Calculated properties

According to r2SCAN+rVV10 with HSE06 band edges, N on S's site in Bi3GaS6 (Cmc21) (site 8b at 0.16 0.24 0.78) has an E(3+/2+) - E$_{VBM}$ of 0.18 eV, an E$_{CBM}$ - E(3+/2+) of 1.96 eV, an E(2+/+) - E$_{VBM}$ of 0.41 eV, an E$_{CBM}$ - E(2+/+) of 1.73 eV, an E(+/-) - E$_{VBM}$ of 0.88 eV and an E$_{CBM}$ - E(+/-) of 1.26 eV.